DFT (r2SCAN) predicts that Tl2SiO3 (100) (space group Cmc21, no. 36) has a surface energy of 0.07 J/m2.

DFT (r2SCAN) gives TbInF4 (11-1) (space group Cm, no. 8) a surface energy of 0.28 J/m2.